First-principles data

gas-phase dissociative ionization e⁻ + Zn(OSiMe3) → Zn + OSiMe3⁺ (rearranged) + 2 e⁻ by r2SCAN-D4//ωB97X-D3(BJ) (remark: not checked against measurements) => thermochemical threshold at 0 K 8.20 eV
dissociative electron capture by gaseous GeCl2(CO) to form the GeCl2⁻ anion and neutral CO by PBE0-D3(BJ)//ωB97X-D3(BJ) (remark: not checked against measurements) => thermochemical threshold at 0 K -1.32 eV